{"compound": "orthorhombic NbHfB₂", "space_group": "Amm2, orthorhombic", "system": "on the lattice of NbWB2", "method": "vdW-DF3-opt1", "density of electronic states g(E) within roughly 0.2 eV on either side of the Fermi level [states/eV per atom]": 0.366, "average band velocity magnitude at EF [10⁵ m/s]": 4.919}
{"compound": "MgTa2Ti", "space_group": "P4/mmm", "method": "LAK", "density of electronic states g(E) within roughly 0.2 eV on either side of the Fermi level [states/eV per atom]": 0.949, "average band velocity magnitude at EF [10⁵ m/s]": 2.823}
{"compound": "tetragonal LaCoIrGe₂", "space_group": "I4̄m2, tetragonal", "method": "r²SCAN", "density of electronic states g(E) within roughly 0.2 eV on either side of the Fermi level [states/eV per atom]": 0.428, "polycrystalline shear modulus in the Voigt-Reuss-Hill approximation [GPa]": 77.38, "Young's modulus E in the Hill approximation [GPa]": 193.5, "c11 [GPa]": 236.3, "c12 [GPa]": 90.49, "c13 [GPa]": 89.31}
{"compound": "cubic Lu₃Al", "space_group": "Pm3̄m, cubic", "system": "on the lattice of La3Al", "method": "mBEEF", "density of electronic states g(E) within roughly 0.2 eV on either side of the Fermi level [states/eV per atom]": 0.999, "average band velocity magnitude at EF [10⁵ m/s]": 3.632}
{"compound": "rhombohedral InGa₃BSb₅", "space_group": "R3m, rhombohedral", "method": "BLYP", "density of electronic states g(E) within roughly 0.2 eV on either side of the Fermi level [states/eV per atom]": 0.079}
{"compound": "cubic Mn₂CoSn", "space_group": "F4̄3m, cubic", "system": "+2.4% uniaxial strain along [111], other dimensions held", "method": "revTPSS", "density of electronic states g(E) within roughly 0.2 eV on either side of the Fermi level [states/eV per atom]": 0.950, "average band velocity magnitude at EF [10⁵ m/s]": 2.644, "spin polarisation near the Fermi level [%]": -54.36, "largest on-site spin moment [μ_B]": 3.496}
{"compound": "cubic La₆LuScO₂", "space_group": "Fm3̄m, cubic", "system": "+1% biaxial strain in the (001) plane, other dimensions held", "method": "HISS+SOC", "density of electronic states g(E) within roughly 0.2 eV on either side of the Fermi level [states/eV per atom]": 0.665, "E_strain [meV/atom]": 2.136, "average of the two in-plane principal stresses (tension taken as positive) [GPa]": 1.229}
{"compound": "cubic Ca₂AgSn", "space_group": "Fm3̄m, cubic", "method": "r2SCAN-L", "density of electronic states g(E) within roughly 0.2 eV on either side of the Fermi level [states/eV per atom]": 0.421, "average band velocity magnitude at EF [10⁵ m/s]": 5.554}